DFT results

We ran MACE-MPA-0 (machine-learned potential) on rhombohedral aluminum monoxycarbide (space group R-3m) (biaxial ε_∥ = +1%, (11-20) plane) (remark: without LO-TO splitting) and found that its top optical phonon is 651 cm-1.

We ran HSE06 on cubic AuGeSb (space group P2_13) (remark: without LO-TO splitting) and found that its top optical phonon is 202 cm-1.